* bare Ru(0001) slab, HfCl4 adsorbed on a full inhibitor layer of acetylacetone (enol) (bound by Hacac → C5H7O2* + ½ H2; 2.5 per nm²), less one molecule per cell,, 1.57 nm² cell, gas at 10 Pa: transition-state theory on rev-vdW-DF2//r²SCAN+rVV10 (remark: not checked against measurements; with estimated vibrations) log₁₀ of the equilibrium fractional surface coverage of the undissociated molecule at 250 °C, reactions excluded -1.7
* amorphous Si₃N₄ film surface with NH₂ and NH site densities of 4.3 and 4.3 nm⁻², respectively, H2O adsorbed on a full inhibitor layer of benzenethiol (bound by PhSH + NH2* → C6H5S* + NH3; 3.4 per nm²), 1.16 nm² cell, gas at 10 Pa: transition-state theory on r²SCAN+rVV10 (remark: this method missed its lab check on layers' densities and losses; one patch of a glass that a learned potential made; the slab has a lower form) log₁₀ of the equilibrium fractional surface coverage of the undissociated molecule at 250 °C, reactions excluded -9.0
* non-crystalline SiO₂ with 4.1 surface OH groups per square nanometer, tricarbonyl(trimethylenemethane)ruthenium adsorbed on a full inhibitor layer of pivalic acid (bound by tBuCOOH + OH* → C5H9O2* + H2O; 2.8 per nm²), 1.45 nm² cell, gas at 10 Pa: transition-state theory on r²SCAN+rVV10 (remark: not checked against measurements; one patch of a glass that a learned potential made; the slab has a lower form; with estimated vibrations) log₁₀ of the equilibrium fractional surface coverage of the undissociated molecule at 250 °C, reactions excluded -8.3
* amorphous Al2O3 with 7.2 OH per nm², isopropoxodimethylaluminium adsorbed on a full inhibitor layer of aniline (bound by aniline + OH* → C6H6N* + H2O; 4.5 per nm²), less one molecule per cell,, 1.11 nm² cell, gas at 10 Pa: transition-state theory on HSE06-D3(BJ)//r²SCAN+rVV10 (remark: not checked against measurements; one patch of a glass that a learned potential made; the slab has a lower form; with estimated vibrations) log₁₀ of the equilibrium fractional surface coverage of the undissociated molecule at 250 °C, reactions excluded -9.2
* non-crystalline HfO₂ with 6.7 surface OH groups per square nanometer, butanethiol adsorbed, 1.19 nm² cell, gas at 10 Pa: transition-state theory on rev-vdW-DF2//r²SCAN+rVV10 (remark: not checked against measurements; one patch of a glass that a learned potential made) log₁₀ of the equilibrium fractional surface coverage of the undissociated molecule at 250 °C, reactions excluded -5.5
* bare W(110), tetrakis(ethylmethylamido)hafnium adsorbed on a full inhibitor layer of acetylacetone (enol) (bound by Hacac → C5H7O2* + ½ H2; 2.7 per nm²), 1.48 nm² cell, gas at 10 Pa: transition-state theory on optB88-vdW//r²SCAN+rVV10 (remark: not checked against measurements; with estimated vibrations) log₁₀ of the equilibrium fractional surface coverage of the undissociated molecule at 250 °C, reactions excluded -7.0
* bare TiN(100), TiCl4 adsorbed on a full inhibitor layer of acetylacetone (enol) (bound by Hacac → C5H7O2* + ½ H2; 3.4 per nm²), 1.78 nm² cell, gas at 10 Pa: transition-state theory on optB88-vdW//r²SCAN+rVV10 (remark: not checked against measurements; the adsorbed precursor is ionized, so this holds only at about one per cell; with estimated vibrations) log₁₀ of the equilibrium fractional surface coverage of the undissociated molecule at 250 °C, reactions excluded -3.6
* bare Mo(110) slab, bis(ethylbenzene)molybdenum adsorbed on a full inhibitor layer of bis(dimethylamino)dimethylsilane (bound by SiMe2(NMe2)2 → SiC6H17N2* + ½ H2; 2.0 per nm²), less one molecule per cell,, 1.54 nm² cell, gas at 10 Pa: transition-state theory on optB88-vdW//r²SCAN+rVV10 (remark: not checked against measurements; a structure isn't fully relaxed; with estimated vibrations) log₁₀ of the equilibrium fractional surface coverage of the undissociated molecule at 250 °C, reactions excluded 0.0